Within ωB97M-V//r²SCAN+rVV10, the ligand transfer F* + Hhfac → hfac* + HF, which hands hfac to a top Ga atom (originally bonded to 3 N and 3 F) on GaN(0001) with F:Ga(top) = 3:4 (1.40 nm² surface cell) (remark: not checked against measurements; the polar slab has an unscreened field) is found to have a reaction energy ΔE = E(separated products) − E(separated reactants), lowest-energy surface structure found of -1.50 eV.

Within optB88-vdW//rev-vdW-DF2, the elementary step Mo(NH3)P(PF3)4* → Mo(NH3)(PF3)4* + P* on β-Mo2N(001) (Mo/N termination) (remark: the same calculation in rev-vdW-DF2 missed its lab check) is found to have an energy barrier for the surface reaction from the adsorbed initial state of 0.81 eV.

Within PBE0-D3(BJ)/SMD//B3LYP-D4 with no outer waters, the solution equilibrium [WO4]^2- + C7H6O3 <=> [WO2(C7H4O3)(OH)2]^2- with water as the solvent (ligand, in any protonation state: salicylate) (remark: not checked against measurements, and ωB97M-V/SMD's mean absolute error on binding constants is 9.3 log units) is found to have a decadic logarithm of K_eq at 25 °C of 2.4.

the reaction TiI4(g) + Si3H8(g) → TiSi2(s) + SiI4(g) + 4 H2(g) was studied in CCSD(T) with measured sublimation enthalpies and rev-vdW-DF2's formation energy of the solid, where its ΔH(298 K) of reaction equals -1.04 eV.

the reactant complex of the gas-phase protolysis Sn(NH2)Cl3 + NH3 → Sn(NH2)2Cl2 + HCl (singlet) was studied in ωB97X-D3(BJ), where its entropy change from the isolated reactants at 298 K and 1 bar equals -144.7 J/(mol K) and its Hirshfeld charge of the first reactant fragment equals -0.25 e.

A Si atom (in C2H6ClSi; bonded to 2 C and Cl, and to C of the surface) of reacted SiMe3Cl (split into C2H6ClSi (on C and Si) and CH3 (on Si)) on adsorbate-free 4H-SiC(11-20) surface (θ = 0.93 nm⁻²) was studied in HSE06 ΔSCF on r²SCAN+rVV10 geometries (remark: its lab check passed, but had no case like this; other products may be lower), where its E_B(Si 2p3/2) (adsorbate-free surface E_vac = 0, calibrated to one experimental line) equals 107.13 eV and its ΔBE(Si 2p3/2) vs. the substrate peak equals 1.57 eV.

Intact adsorbed acetic acid on bare zinc-blende ZnS(110) (θ = 0.82 nm⁻²) was studied in r²SCAN on r²SCAN+rVV10 geometries, where its ΔVL on adsorption with respect to the adsorbate-free substrate equals -0.64 eV.

An ordered monolayer of the phosphonic acid C7H9O3P (R-PO(OH)2 → RPO3H* + ½ H2, R = benzyl) on (110) face of bare molybdenum (surface density 3.58 molecules per nm², 1 in each cell) was studied in rev-vdW-DF2 (remark: this kind of calculation missed its lab check; such tilts were far too large), where its tilt angle of the tails relative to the surface normal equals 67 degrees.

gaseous Si(OMe)(OEt) (name: ethoxo(methoxo)silicon) was studied in G0W0@ωB97X-D3(BJ)//ωB97X-D3(BJ), where its vertical ionization energy from occupied level 7 (counted from the HOMO, degenerate levels as one) equals 13.8 eV, its vertical ionization energy from occupied level 8 (counted from the HOMO, degenerate levels as one) equals 14.8 eV, its vertical ionization energy from occupied level 9 (counted from the HOMO, degenerate levels as one) equals 15.4 eV, its vertical ionization energy from occupied level 10 (counted from the HOMO, degenerate levels as one) equals 15.8 eV, its vertical ionization energy from occupied level 11 (counted from the HOMO, degenerate levels as one) equals 16.3 eV and its vertical ionization energy from occupied level 12 (counted from the HOMO, degenerate levels as one) equals 16.6 eV.

Within a collision-limit estimate on PBE0-D3(BJ) with Lindemann falloff, the gas-phase reaction Sc(Me-amd)3 → Sc(CH3NC(CH3)NCH2)(Me-amd)2 + H (Me-amd: N,N'-dimethylacetamidinate) (remark: not checked against measurements) is found to have a decadic logarithm of the maximum rate coefficient in s⁻¹ at 300 °C in 100 Pa of N2 of -14.0.

Within transition-state theory on HSE06//r²SCAN+rVV10 with r²SCAN+rVV10's prefactor, a single Si adatom on monolayer MoSe2 (remark: the same calculation in r2SCAN+rVV10 missed its lab check on barriers; functionals disagree on its spin) is found to have a hopping rate per path in the easiest direction at 25 °C of 7.9e+08 s⁻¹, a hopping rate per path in the easiest direction at 100 °C of 3.3e+09 s⁻¹, a hopping rate per path in the easiest direction at 250 °C of 1.7e+10 s⁻¹ and a hopping rate per path in the easiest direction at 400 °C of 4.1e+10 s⁻¹.

A defect pair of an O dopant on a N site and a C dopant on a N site in zinc-blende BN (charge 0, Cs symmetry, atom: the defect's C, with 4 B as neighbours) was studied in RPBE at r²SCAN's lattice, where its highest local vibrational mode (LVM) frequency with only this atom allowed to move equals 1041 cm^-1.

Within DFT-LDA, wurtzite AlN with Ca on 8.33% of the cation sites and Hf on 8.33% of the cation sites ((0001) film at -2% biaxial strain, one quasi-random Al40Ca4Hf4N48 cell, uniform polarization reversal through the layered hexagonal structure) (remark: not checked against measurements) is found to have an energy barrier to polarisation reversal, ΔE_b of 480.7 meV per formula unit, a total energy change on polarization reversal with the dopant configuration frozen of 17.4 meV per formula unit and a ferroelectric polarization P_s along c, half of the total reversal 2P_s of 134.7 μC/cm2.

Ca/Zr co-substituted GaN in the layered hexagonal phase, kept flat, with cation-site fractions of 16.7% and 16.7%, respectively (ε_xx = ε_yy = +2% referred to the wurtzite phase's (0001) plane, one SQS realization, Ga32Ca8Zr8N48) was studied in DFT-LDA (remark: not checked against measurements), where its lattice constant a equals 3.392 Å and its c-axis lattice constant equals 4.773 Å.

Within RPBE on r²SCAN geometries, vacancy-mediated Y diffusion in Ti2AlC (titanium aluminum carbide) [No. 194] (replacing aluminum, with an aluminum-site vacancy as its partner) (remark: the same calculation in r2SCAN missed its lab check) is found to have a Q at fixed vacancy concentration of 0.83 eV.

A surface O atom (bonded to Ga, and to Mo of the adsorbate; 1.1 Å above the adsorbate-free surface's top heavy atom) beside reacted MoO2Cl2 (split into ClMoO2 (on Ga and O) and Cl (on Ga)) on bare β-Ga2O3(010) (coverage 0.73 per nm²) was studied in r²SCAN+rVV10 (remark: the surface is metastable, as it has a lower form; other products may be lower), where its O–Ga bond length equals 1.88 Å and its O(surface)-Mo(adsorbate) bond distance equals 1.80 Å.

Within r²SCAN-D4/SMD//B3LYP-D4, the aqueous cleavage of the B-O bond of [B(OH)F2-OSiH3]⁻ (a cluster model of borosilicate glass) by HF with H3O⁺ (3 extra explicit water molecules, etchant 1 M with components pre-complexed, dissociative route) (remark: this method missed its lab check) is found to have a log10 of the Eyring rate constant per bond (s⁻¹) at 25 °C and 1 M preassociated etchant of 3.8.

The etch step (*Ge)GeCl3 + H(g) → *Ge• + GeHCl3(g) (H• breaking the last Ge-Ge back bond; once the site has reacted with 2 Cl2) on chlorine-passivated Si0.5Ge0.5(100)-2×1 surface with a single Cl bonded to every dimer atom (at a site with one Ge that starts bonded to Cl at 2.17, Cl at 2.17, Cl at 2.19 and Ge at 2.57 Å, whose 2.57 Å bond breaks, 1.22 nm² cell) was studied in transition-state theory on HSE06-D3(BJ)//r²SCAN+rVV10 with a ωB97M-V cluster correction (remark: r2SCAN+rVV10 missed its lab check on barriers; a lower path may exist; includes the strain of a crowded layer; one random arrangement of the alloy; semilocal DFT tends to lower or remove radicals' barriers), where its log10 of the reaction rate per free site in s⁻¹ from the gas phase at 1 Torr and 25 °C equals -3.4, its log10 of the reaction rate per free site in s⁻¹ from the gas phase at 1 Torr and 250 °C equals 0.2 and its log10 of the reaction rate per free site in s⁻¹ from the gas phase at 1 Torr and 600 °C equals 2.2.

An ordered monolayer of the amine C10H6F17N (R-NH2 → RNH2*, R = 1H,1H,2H,2H-perfluorodecyl) on bare NiAl(110) (2.47 molecules per nm², 2 per cell) was studied in BEEF-vdW on rev-vdW-DF2 geometries (remark: this kind of calculation missed its lab check; such changes were mostly too negative), where its WF shift vs. uncoated substrate equals -1.10 eV.

Within r²SCAN+rVV10, the AbC CbA-stacked antiparallel heterobilayer of MgCl2 (top) and SnS2 (bottom) (sites labeled bottom to top, uppercase for anions and lowercase for cations, strained to the same lattice parameter) (remark: not checked against measurements) is found to have a relative stacking energy (AbC AcB set to zero) of 53.26 meV per unit cell, a van der Waals gap (distance between facing atomic planes) of 3.739 Å and a change in electrostatic potential from the bottom vacuum to the top vacuum of 33.2 mV.

Within PBE0-D3(BJ)/SMD//B3LYP-D4, the Ge-Ge bond scission of the Ge model cluster Ge(OH)3-GeH3 by HF in the presence of H3O⁺ in water (3 extra explicit H2O, [preassociated etchant] = 1 M, associative alternative to the lowest-energy path found) (remark: this method missed its lab check; ωB97M-V's barriers for Ge and SiGe are far above those from measured etch rates) is found to have a ΔG‡ at 25 °C (maximum rise in G from the reactants or any prior minimum) of 178.6 kJ mol⁻¹.

Within ωB97X-D3(BJ), the product complex of the gas-phase ligand exchange MoO2Cl2 + In(CH3)3 → MoO2(CH3)Cl + In(CH3)2Cl (singlet) is found to have an In–Cl separation for the bond created by the reaction of 2.51 Å and a bond order (Mayer) of the In–Cl bond formed on going from reactants to products of 0.46.

Cu diffusion along the coincidence interface of Ru(0001) with N-terminated TiN(111) (matched at 16:13 surface cells, rotated by 13.9°, TiN strained by 0.3% and 0.3%) was studied in GGA-PBEsol (remark: the same calculation in r2SCAN missed its lab check; an idealized interface), where its energy of Cu in the substitutional position above its ground-state configuration there equals 0.00 eV.

Interstitial Si in diamond cubic Si [Fd-3m] (net spin 0 μB at charge 0 and 1 μB at charge -1) was studied in r²SCAN (remark: one charge would lose its carrier to a band; such values missed their lab check), where its photoluminescence linewidth at 0 K for recombination of a valence-band hole with the defect in charge state -1 equals 0.08 eV.

Within HSE06-D3(BJ)//r²SCAN+rVV10, the reaction O-H* + SiH3Cl → O-SiH3* + HCl (first ligand exchange) on hydroxylated monoclinic HfO2(-111), with 2.3 terminal OH and 2.3 bridging OH per nm² (1.31 nm² cell) is found to have a calculated E_gap (thin slab, incl. surface states, before reaction) of 5.93 eV, a slab HOMO energy vs. vacuum before reaction of -7.75 eV and a slab LUMO energy relative to vacuum before the reaction step of -1.82 eV.

Within rev-vdW-DF2, WSe2 [P63/mmc] (2H polytype, in shear on (0001) along [2-1-10], other stresses relaxed) (remark: the same calculation in r2SCAN+rVV10 missed its lab check) is found to have an ideal shear strength τ_max (first peak of true stress vs. strain) of 0.57 GPa.

Within DFT-LDA, Al-substituted m-phase ZrO2 (P21/c) with an Al cation fraction of 12.5% and a compensating O-vacancy fraction of 3.12% (epitaxially strained to the (001) plane of the polar phase at 0% biaxial strain, in its own lowest-energy orientation, single Zr28Al4O62 SQS) (remark: not checked against measurements) is found to have a pseudocubic short-axis length of 4.984 Å, an intermediate pseudocubic lattice parameter of 5.170 Å and a long-axis lattice parameter of the pseudocubic cell of 5.202 Å.

A Pt dopant on an Al site in ordered In0.75Al0.25As [No. 215] (ordered alloy) was studied in DD-RSH-CAM (remark: spin-orbit coupling matters here, and is left out; less sure for a partly filled d or f shell; a lower state may be missing), where its (+/0) donor level above the valence band equals 0.37 eV, its (+/0) donor level below the conduction band equals 0.78 eV, its (0/-) acceptor level above the valence band equals 0.88 eV and its (0/-) acceptor level below the conduction band equals 0.28 eV.

Within optB88-vdW//rev-vdW-DF2, SiH3 adsorbed on Si-terminated CoSi2(111) precovered with 0.7 iPr-dad per nm² (1.49 nm² cell, iPr-dad: 1,4-diisopropyl-1,4-diazabutadiene) (remark: the same calculation in rev-vdW-DF2 missed its lab check on clean surfaces; the clean surface's cell may differ in width) is found to have an adsorption energy penalty vs. the clean surface (positive = weaker binding) of -0.10 eV.

Within PBE0-D3(BJ)/SMD//B3LYP-D4, the attack of H3PO4(aq) that breaks the Si–N bond of Si(NH2)2(OH)-NHSiH3 (a cluster representing silicon nitride) (+1 explicit H2O, [etchant] = 1 M, associative route) (remark: this method missed its lab check; the change with temperature is unreliable; probably overstates the barrier, as another protonated group would leave first; ωB97M-V's Si-N barriers are far below those from measured etch rates) is found to have a lg(k/s⁻¹) per bond from Eyring theory at 80 °C and c(etchant) = 1 mol/L of 7.9 and a lg(k/s⁻¹) per bond from Eyring theory at 160 °C and c(etchant) = 1 mol/L of 8.7.

Within HSE, W on Ga's site with added H near the interface of amorphous Al2O3 on β-Ga2O3(-201) (2.3 Å into the β-Ga2O3 from interface 1) (remark: one site in one model; not checked against measurements) is found to have a detachment energy of hydrogen as a free atom, with the charge state staying at 0 of 1.24 eV.

The etch step (*O)2SiF2 + HF(g) + H2O(g) → (*O)SiF3 + *OH + H2O(g) (HF breaking the Si-O back bond, with H2O as the proton's relay) on F/SiO2(0001) (α-quartz, F coverage 9.7 nm⁻²) (1.44 nm² surface cell) was studied in transition-state theory on HSE06-D3(BJ)//r²SCAN+rVV10 with a CCSD(T) cluster correction (remark: r2SCAN+rVV10 missed its lab check on barriers; a barrierless path may exist; the saddle may be that of another motion), where its log10 of the rate constant in s⁻¹ for passage from the adsorbed state through the TS at 25 °C equals -5.1, its log10 of the rate constant in s⁻¹ for passage from the adsorbed state through the TS at 250 °C equals 1.5 and its log10 of the rate constant in s⁻¹ for passage from the adsorbed state through the TS at 600 °C equals 4.9.